TiTaC2 (P2/m, #10)
functional: GGA-PBEsol
density of electronic states g(E) within roughly 0.4 eV on either side of the Fermi level: 0.288 states/eV per atom